We ran r2SCAN+rVV10 on Ru at the coincidence interface of Cu(111) with two sheets of 2H-MoS2 (one solute atom per 1.04 nm², matched at 19:12 surface cells, rotated by 6.6°, MoS2 strained by -0.2% and -0.2%) (remark: not checked against measurements; an idealized interface, with no sites tried inside the MoS2; includes a transfer of charge that parted faces wouldn't have) and found that its free-surface segregation energy from a substitutional site in bulk Cu (negative if bound) (solute on the MoS2 fracture surface) is 2.83 eV.
When F at the Cu(111)/B1-TaN(111) CSL interface (Ta termination) (solute coverage 1 atom per 0.72 nm², 13:9 coincidence cell, 13.9° rotation, TaN strained -2.3% and -2.3%) is calculated with r2SCAN meta-GGA (remark: not checked against measurements; an idealized interface, with no sites tried inside the TaN; the partner has distorted; the conductor would break within itself first), the free-surface segregation energy from a substitutional site in bulk Cu (negative if bound) (solute on the Cu fracture surface) is -2.43 eV.
When P at the coincidence interface of Cu(111) with Ti(0001) (one solute atom per 0.66 nm², matched at 4:3 surface cells, rotated by 30°, Ti strained by -0.6% and -0.6%) is calculated with r2SCAN meta-GGA (remark: not checked against measurements; an idealized interface, with no sites tried inside the Ti; the conductor would break within itself first), the free-surface segregation energy from a substitutional site in bulk Cu (negative if bound) (solute on the Ti fracture surface) is -2.23 eV.
We ran r2SCAN meta-GGA on V at the Σ11 (113)[1-10] symmetric tilt grain boundary in fcc Cu (one solute atom per 0.85 nm²) (remark: not checked against measurements) and found that its free-surface segregation energy from a substitutional site in bulk Cu (negative if bound) (solute left where the cleavage finds it) is 0.16 eV.
When P at the coincidence-site interface formed by Cu(111) and wurtzite-type AlN(000-1) with N termination (solute coverage 1 atom per 0.72 nm², 13:9 coincidence cell, 13.9° rotation, AlN strained -2.2% and -2.2%) is calculated with r2SCAN meta-GGA (remark: not checked against measurements; an idealized interface, with no sites tried inside the AlN; the cell's two interfaces act on each other across the thin layer; the fracture surfaces are metastable; the conductor would break within itself first; includes a transfer of charge that parted faces wouldn't have), the free-surface segregation energy from a substitutional site in bulk Cu (negative if bound) (solute on the AlN fracture surface) is -3.55 eV.
When Li segregant at the N-terminated Cu(111)/TiN(111) coincidence interface (solute coverage 1 atom per 0.66 nm², 4:3 coincidence cell, 30° rotation, TiN strained -2.4% and -2.4%) is calculated with r2SCAN meta-GGA (remark: not checked against measurements; an idealized interface, with no sites tried inside the TiN), the free-surface segregation energy from a substitutional site in bulk Cu (negative if bound) (solute on the Cu fracture surface) is -0.80 eV.
When Y at the coincidence interface of Cu(111) with O-terminated α-quartz SiO2(0001) (one solute atom per 0.66 nm², matched at 4:1 surface cells, rotated by 0°, SiO2 strained by 2.8% and 2.8%) is calculated with r2SCAN meta-GGA (remark: not checked against measurements; an idealized interface, with no sites tried inside the SiO2; may depend strongly on the coverage; the conductor would break within itself first; the bare oxygen-rich face may have a lower form), the free-surface segregation energy from a substitutional site in bulk Cu (negative if bound) (solute on the Cu fracture surface) is -2.11 eV.
When tungsten at the coincidence-lattice interface of copper (111) with the (0001) face of β-phase Si3N4 (solute coverage 1 atom per 0.50 nm², 9:1 coincidence cell, 0° rotation, Si3N4 strained -0.3% and -0.3%) is calculated with r2SCAN meta-GGA (remark: not checked against measurements; an idealized interface, with no sites tried inside the Si3N4; the fracture surfaces are metastable; the conductor would break within itself first; holds only for this coverage, as the guest rebuilds the face; includes a transfer of charge that parted faces wouldn't have), the free-surface segregation energy from a substitutional site in bulk Cu (negative if bound) (solute on the Si3N4 fracture surface) is -1.47 eV.